Within DFT-PBEsol, Cd3Zn3S5Se [Cm] (-0.5% (001) biaxial strain) is found to have an average volume per atom of 22.2 Å³/atom.